r2SCAN on r2SCAN+rVV10 geometries predicts that an O atom (in C9H10O3Ru; bonded to C) of reacted tricarbonyl(2,3-dimethylbutadiene)ruthenium (split into C8H10O2Ru (on Ru) and CO (on Ru)) on adsorbate-free Ru (0001) facet (at a coverage of 0.99/nm²) (remark: other products may be lower) has an O Bader charge (ground state) of -1.14 e.
DFT (r2SCAN) predicts that N on O's site next to S on O's site in monoclinic HfO2 (space group P21/c) (charge +1, on the O site with 3 Hf at 2.04 to 2.14 Å) has an average partial charge from Bader analysis of 2 oxygen atoms 3.1 Å away from the defect center of -1.29 e, a Bader charge on a single Hf atom at 3.4 Å from the defect centre of 2.62 e, a Bader charge on a single O atom at 3.5 Å from the defect centre of -1.31 e, a Bader charge on a single O atom at 3.7 Å from the defect centre of -1.33 e, an average partial charge from Bader analysis of 2 oxygen atoms 3.9 Å away from the defect center of -1.33 e and a Bader charge on a single O atom at 4.0 Å from the defect centre of -1.29 e.
r2SCAN on r2SCAN+rVV10 geometries gives a surface O atom (bonded to C of the adsorbate; 3.5 Å above the adsorbate-free surface's top heavy atom) beside reacted CF2 (split into CO (with O from the slab, on Mg) and 2 × F (on Mg)) on bare (100) face of MgO (at a coverage of 0.71/nm²) (remark: other products may be lower; less sure, as electrons probably drifted into a level that the hole pulls down) a Bader charge on core-ionised O, counting the hole's positive charge of -0.65 e.
DFT (r2SCAN) predicts that an added O atom (bonded to 6 Ti at 2.16 to 2.27 Å; 4.3 Å into the electrode from the electrode's outer plane) at O on N's site (4.3 Å into the electrode from the electrode's outer plane) in a stack of TiN(001)/monoclinic ZrO2(010)/TiN(001) capacitor with excess oxygen (5.5 atoms/nm²) (remark: one small model of the interface) has an O Bader charge (ground state) of -1.46 e.
r2SCAN on r2SCAN+rVV10 geometries gives an O atom (in Cl4MoO; bonded to Mo, and to Si of the surface) of reacted MoOCl4 (inserted into a surface Si-O bond) on dehydrated a-SiO2 surface carrying free OH groups (1.4 per nm²) alongside strained, exposed Si atoms (at a coverage of 0.69/nm²) (remark: one small patch, and a learned potential made the glass; the surface is metastable, as it has a lower form; other products may be lower) an O Bader charge (ground state) of -1.21 e, a Bader charge on core-ionised O, counting the hole's positive charge of -0.79 e and an adsorbate Bader electron gain in the core-hole state (overstates charge transfer) of 0.21.
r2SCAN on r2SCAN+rVV10 geometries gives a surface O atom (bonded to 2 Ge; level with the surface's top heavy atom; one of 6 alike) of bare rutile GeO2(110) an O Bader charge (ground state) of -1.21 e and a Bader charge on core-ionised O, counting the hole's positive charge of -0.72 e.
DFT (r2SCAN) predicts that an O atom (bonded to 4 Hf at 2.07 to 2.36 Å; 5.0 Å into the monoclinic HfO2(001) from the electrode's outer plane) in a stack of TaC(001)/m-HfO2(001)/TaC(001) stack (remark: one small model of the interface) has an O Bader charge (ground state) of -1.39 e and an electron gain on the core-hole atom in bands within about 1 eV of the Fermi level of 0.00.
r2SCAN on r2SCAN+rVV10 geometries predicts that a surface O atom (bonded to Si, and to Hf of the adsorbate; accepting an H bond from N; 0.1 Å above the adsorbate-free surface's top heavy atom) beside reacted Hf(NMe2)4 (turned into C8H25HfN4 (with H from the slab, on O)) on β-Si3N4(0001) slab terminated by 6.0 OH and 6.0 NH per square nanometer of surface (at a coverage of 0.67/nm²) (remark: the surface is metastable, as it has a lower form; other products may be lower) has an O Bader charge (ground state) of -1.55 e and a Bader charge on core-ionised O, counting the hole's positive charge of -0.89 e.
DFT (r2SCAN) gives an arsenic atom occupying a zirconium lattice site in monoclinic ZrO2 (space group P21/c, monoclinic) (charge state -1) an average partial charge from Bader analysis of 2 oxygen atoms 1.8 Å away from the defect center of -1.28 e, a Bader charge on a single O atom at 1.9 Å from the defect centre of -1.28 e, an average partial charge from Bader analysis of 3 oxygen atoms 2.6 Å away from the defect center of -1.31 e, a Bader charge on a single O atom at 2.7 Å from the defect centre of -1.31 e, a Bader charge on a single Zr atom at 3.1 Å from the defect centre of 2.64 e and a Bader charge on a single Zr atom at 3.4 Å from the defect centre of 2.66 e.
r2SCAN on r2SCAN+rVV10 geometries gives a surface O atom (bonded to 2 Ti, and to Si of the adsorbate; 0.1 Å above the adsorbate-free surface's top heavy atom) beside the adsorbed product of the step SiMe3(NMe2) → SiMe3* + NMe2* on bare rutile TiO2(110) (coverage 0.87 per nm²) (remark: the product may have lower forms) an O Bader charge (ground state) of -1.44 e and a Bader charge on core-ionised O, counting the hole's positive charge of -0.88 e.
DFT (r2SCAN) gives an excess oxygen atom in a-TiSi (most stable site in one supercell, with Ti atoms at 1.92, 1.97, 2.04 and 2.05 Å) (remark: a most stable site has a host atom moved to another place, and a lower one may have been missed; a learned potential made the glass) an O net atomic charge (Bader partitioning) of -1.34 e, an estimated partial volume per O atom of 5.9 Å3 and a Δr_max over all host atoms (found for Si) of 1.69 Å.
DFT (r2SCAN) predicts that the gallium-nitrogen pair (Ga_i–N_O) in β-Ga2O3 (defect charge +2, 4-fold Ga site (Ga–O 1.84–1.87 Å) and 3-fold O site (O–Ga 1.84–1.94 Å)) has an average partial charge from Bader analysis of 2 oxygen atoms 4.6 Å away from the defect center of -1.30 e.
DFT (r2SCAN) gives the hydrogen-carbon pair (H_i–C_O) in c-In2O3 (charge +1, atom: O with 1 C at 1.50 Å and 2 In at 2.19 to 2.21 Å, 1.5 Å from the defect) a net Bader charge on O in the ground state of -1.18 e and a change in O Bader charge relative to the perfect crystal of 0.11 e.
r2SCAN on r2SCAN+rVV10 geometries gives an O atom (in C8H10O2Ru; bonded to C, and to Mo of the surface) of reacted tricarbonyl(2,3-dimethylbutadiene)ruthenium (split into C8H10O2Ru (on Mo) and CO (on Mo)) on adsorbate-free Mo (110) facet (at a coverage of 0.89/nm²) (remark: other products may be lower) an O Bader charge (ground state) of -1.16 e, a Bader charge on core-ionised O, counting the hole's positive charge of -0.77 e and an adsorbate Bader electron gain in the core-hole state (overstates charge transfer) of 0.86.
r2SCAN on r2SCAN+rVV10 geometries gives a surface O atom (bonded to Ga, and to Si of the adsorbate; 0.6 Å below the adsorbate-free surface's top heavy atom) beside the adsorbed product of the step O-H* + Si(OEt)4 → O-Si(OEt)3* + EtOH on amorphous InGaZnO4 surface at a coverage of 6.9 OH per nm² (at a coverage of 0.86/nm²) (remark: one small patch, and a learned potential made the glass; the surface is metastable, as it has a lower form; the product may have lower forms) an O Bader charge (ground state) of -1.49 e and a Bader charge on core-ionised O, counting the hole's positive charge of -0.85 e.
DFT (r2SCAN) gives Pd on Al's site in α-Al2O3 (space group R-3c) (charge -3) an average partial charge from Bader analysis of 3 oxygen atoms 2.1 Å away from the defect center of -1.61 e, an average partial charge from Bader analysis of 6 oxygen atoms 2.8 Å away from the defect center of -1.67 e, a Bader charge on a single Al atom at 2.8 Å from the defect centre of 2.50 e, an average partial charge from Bader analysis of 3 aluminum atoms 2.9 Å away from the defect center of 2.51 e, an average partial charge from Bader analysis of 2 aluminum atoms 3.0 Å away from the defect center of 2.51 e and a Bader charge on a single Al atom at 3.3 Å from the defect centre of 2.52 e.
r2SCAN on r2SCAN+rVV10 geometries predicts that an O atom (bonded to C and Cu; one of 2 alike) of gaseous (hexafluoroacetylacetonato)(vinyltrimethylsilane)copper (Cu(hfac)(vtms)) (isolated molecule) has an O Bader charge (ground state) of -1.16 e and a Bader charge on core-ionised O, counting the hole's positive charge of -0.70 e.
r2SCAN on r2SCAN+rVV10 geometries gives an O atom (in C2F3O2; bonded to C, and to Si of the surface; one of 2 alike) of reacted CF3COOH (split into C2F3O2 (on Si) and H (on Si)) on bare Si(100), with buckled dimers (p(2×2)) (coverage 0.85 per nm²) (remark: other products may be lower) an O Bader charge (ground state) of -1.30 e, a Bader charge on core-ionised O, counting the hole's positive charge of -0.79 e, an adsorbate Bader electron gain in the core-hole state (overstates charge transfer) of 0.37 and a spread of the O 1s initial-state shifts across like atoms (highest minus lowest) of 0.18 eV.
DFT (r2SCAN) predicts that an excess oxygen atom in a-Ta50Si20N30 (most stable site in one supercell, with Ta atoms at 1.98, 2.08, 2.18 and 2.33 Å) (remark: a learned potential made the glass) has an O net atomic charge (Bader partitioning) of -1.30 e, an estimated partial volume per O atom of 2.1 Å3 and a Δr_max over all host atoms (found for Ta) of 1.21 Å.
DFT (r2SCAN) predicts that a missing oxygen atom in antiferrodistortive SrTiO3 (charge +2, on the O site with 2 Ti at 1.96 Å and 4 Sr at 2.76 Å) has a Bader charge on a single O atom at 5.5 Å from the defect centre of -1.28 e.
r2SCAN on r2SCAN+rVV10 geometries predicts that an O atom (in ClMoO2; bonded to Mo, and to Pd of the surface) of the adsorbed product of the step MoO2Cl2 → MoO2Cl* + Cl* on bare Pd(111) (coverage 0.95 per nm²) (remark: the product may have lower forms) has an O Bader charge (ground state) of -0.84 e, a Bader charge on core-ionised O, counting the hole's positive charge of -0.61 e and an adsorbate Bader electron gain in the core-hole state (overstates charge transfer) of 0.81.
DFT (r2SCAN) gives the oxygen-hydrogen pair (O_i–H_i) in cubic Y2O3 (space group Ia-3, cubic) (charge +1, atom: O with 1 O at 1.48 Å and 3 Y at 2.21 to 2.35 Å, bonded to the defect's own O) a net Bader charge on O in the ground state of -0.80 e and a change in O Bader charge relative to the perfect crystal of 0.67 e.
r2SCAN on r2SCAN+rVV10 geometries predicts that an O atom (bonded to 4 Cu of the surface) of reacted O3 (split into O (on Cu) and O2 (on Cu)) on adsorbate-free Cu (100) facet (at a coverage of 0.99/nm²) (remark: other products may be lower) has an O Bader charge (ground state) of -1.03 e, a Bader charge on core-ionised O, counting the hole's positive charge of -0.75 e and an adsorbate Bader electron gain in the core-hole state (overstates charge transfer) of 0.75.
DFT (r2SCAN) predicts that the silicon-aluminum pair (Si_Hf–Al_Zr) in HfZrO4 (space group Pc, monoclinic) (polar orthorhombic phase, alternating Hf/Zr (001) layers, charge state -1) has an average partial charge from Bader analysis of 2 oxygen atoms 3.9 Å away from the defect center of -1.40 e, a Bader charge on a single Zr atom at 4.2 Å from the defect centre of 2.66 e and a Bader charge on a single Hf atom at 5.3 Å from the defect centre of 2.65 e.